Simulation summary

[r2SCAN+rVV10] TiMoSTe3 (space group P3m1), V substituting for Ti, 1 in 4 (remark: doubtful: the moment doesn't fit the electron count, so bands are partly filled on this k-mesh): calculated widest band gap in the vicinity of the Fermi level = 0.213 eV, calculated energy gap between occupied and unoccupied states = 0.000 eV
[DFT-r2SCAN] ScCr₆Ge₆ (10-11) (space group P6/mmm), 7.6 Å thick film (remark: doubtful: the cells may be in different spin or electronic states, so their differences needn't come from the stated change): net spin moment = 0.56 μB/atom
[DFT-HSE06] NaYP2S6 (space group P-1), neutral Y vacancy, 40-atom cell, from the pure elements (remark: doubtful: it includes the strain energy of another functional's geometry): E_f = 9.46 eV
[DFT-HSE06] RuIrCu₂Al₈ (space group P422), point defect Zn_Cu (next to 8 Al and 2 Ru), on 1 of 8 sublattice sites: ΔE_sub = 0.54 eV
[r2SCAN+rVV10] KFeMo2O8 (space group P-3m1), neutral O vacancy (1-fold site), 36-atom cell: total spin magnetic moment of the cell = 13 μB, largest single-site spin moment (m_max) = 3.933 μB
[HSE12] SrPdCuGe2 (space group I-4m2), (100) surface, 6.5 Å film: work function = 3.60 eV
[DFT-r2SCAN] IrRhCoAl₃ (space group Pmm2): N(E) within ~0.4 eV of EF = 0.266 states/eV per atom, spin polarization around the Fermi energy = 40.38 %, largest single-site spin moment (m_max) = 0.852 μB
[r2SCAN+rVV10] ordered Sn₀.₅Ge₀.₅Bi₂Te₄ (space group P2/m), freestanding sheet, 1L: conduction-band effective mass = 0.12 mₑ
[DFT-PBEsol] LaAuZnAs2 (space group P3m1), neutral Zn vacancy, 45-atom cell: N(E) within ~0.4 eV of EF = 0.202 states/eV per atom
[DFT-PBEsol] TiMo₃, (010)-oriented film, t_film ≈ 9 Å, surface ∥ parent {110}_cubic, outermost Ti → Ta: work function = 4.69 eV
[SG4] Ta₅NbMo₆ (space group Immm), point defect Bᵢ (q = 0), 24-atom supercell, referenced to the pure elements (remark: doubtful: it includes the strain energy of another functional's geometry): E_f = 1.05 eV
[r2SCAN+D3(BJ)] ordered MoVS₃.₅Te₀.₅ (space group P3m1), point defect Va_Mo (q = 0) (6-fold site), 36-atom supercell, referenced to the pure elements: E_f = 6.52 eV